Computed values

NaBaSr3Ta3O12 [R-3m] / B3PW91 (remark: doubtful: it includes the strain energy of another functional's geometry) / mixing enthalpy with respect to Im3̄m NaBa₄Ta₃O₁₂ and Im3̄m NaSr₄Ta₃O₁₂: 1.321 meV/atom